Calculated properties

Compound, Space group, Case, Functional, Remark, Result, experiment
TlBiS2, R-3m, -, PET-OMat-S (machine-learned potential), -, lowest zone-center optical phonon frequency (negative if imaginary) 37.23 1/cm, -
MnCuSb, I4̄m2, under uniaxial strain of +1% in the [001] direction, PBEsol, -, magnetic moment per atom 0.00 Bohr magnetons per atom, -
rutile vanadium dioxide, -, -, PBE, -, formation enthalpy -2.37 eV/atom, formation enthalpy = -713 kJ/mol (tetragonal)
Mn₅Li₆O₁₀, P1, -, PBE+U, -, atomic volume 10.3 Å³ per atom, -
rock-salt CaS, Fm-3m, -, AM05, -, calculated smallest valence-to-conduction band gap at the same k-point 3.064 eV, smallest direct gap = 5.3 eV
SnSi, Pmma, -, BLYP, without LO-TO splitting, highest Γ-point phonon frequency 362 1/cm, -
Co₆WTi, P4/mmm, -, MACE-MPA-0 (machine-learned potential), without LO-TO splitting, highest Γ-point phonon frequency 274 1/cm, -
W2Ta3, Fmmm, -2% uniaxial strain along [100], r2SCAN, -, unit-cell edge length a 3.160 angstrom; cell parameter along the b axis 4.661 angstrom; c-axis lattice parameter 23.04 angstrom; ρ_calc 17.82 g/cm³; avg. NN distance r_NN 2.744 angstrom; shortest W nearest-neighbour distance 2.682 angstrom, -
MgCu2Zn2O5, R3m, -, PBE, -, average DOS within approximately ±0.2 eV of the Fermi level 0.632 states/eV per atom, -
vacancy-ordered double perovskite cesium hafnium iodide, -, (110)-plane biaxial strain: +1%, PET-OMAD-S (machine-learned potential), -, strain energy 0.553 meV per atom; ⟨σ_∥⟩ (tension positive) 0.197 GPa, -
Zn₄KAsO₃, P6̄m2, -, MACE-MPA-0 (machine-learned potential), -, lowest zone-center optical phonon frequency (negative if imaginary) -34.25 1/cm, -
CrTiLa₂O₇, Cmc2₁, -, PBE+U, -, magnetic moment per atom 0.18 Bohr magnetons per atom, -
AlGa₂P₃, I4̄m2, -, GLLB-SC, -, calculated energy band gap 2.68 eV, -
Hf₂Si₂PI, P4mm, under uniaxial strain of +2% in the [001] direction, PBEsol, -, strain energy 1.464 meV per atom; longitudinal stress in uniaxial tension (+) or compression (−) 1.160 GPa, -
PdCoGe₂, P2₁, (001)-plane biaxial strain: -1%, PBEsol, -, average DOS within approximately ±0.2 eV of the Fermi level 0.500 states/eV per atom; strain energy 0.807 meV per atom; ⟨σ_∥⟩ (tension positive) -0.856 GPa, -
Mg3Cd5O8, Pm, -, PBEsol, -, average electron effective mass 0.13 mₑ, -
TiZrS4, P3m1, +0.75% uniaxial strain along [11-20], PBE+D3(BJ), -, atomic volume 20.5 Å³ per atom, -
MgCaAsI, Pmm2, -, PBE, -, unit-cell edge length a 4.541 angstrom; cell parameter along the b axis 4.788 angstrom; c-axis lattice parameter 6.864 angstrom; ρ_calc 2.962 g/cm³; avg. NN distance r_NN 2.757 angstrom, -
Hf4ZrW3C8, Cm, -2.4% biaxial strain in the (001) plane, PBEsol, doubtful, strain energy 26.54 meV per atom, -
SnHfS₄, P3̄m1, at 0.5 gigapascals, PBEsol, -, calculated smallest valence-to-conduction band gap at the same k-point 1.588 eV, -
WPbS2Se2, P3m1, -, LDA, -, average DOS within approximately ±0.2 eV of the Fermi level 0.608 states/eV per atom, -
Ga₂Al₃YN₆, P3m1, -, MACE-MPA-0 (machine-learned potential), -, polycrystalline shear modulus in the Voigt-Reuss-Hill approximation 120.4 GPa; Hill Young's modulus E_H 302.9 GPa; elastic stiffness constant C11 393.7 GPa; elastic stiffness constant C12 123.3 GPa; elastic stiffness constant C13 95.74 GPa; elastic stiffness constant C33 463.9 GPa, -
wurtzite zinc selenide, P6₃mc, (0001)-plane biaxial strain: +1%, PBEsol, -, out-of-plane strain ε_⊥ for the (0001) orientation -0.607 %, -
ordered Ga₀.₅Al₀.₅N, Cm, "Cm-type order, 44% pairs of dissimilar atoms", r2SCAN, doubtful: it includes the strain energy of another functional's geometry, formation enthalpy -1.10 eV/atom, -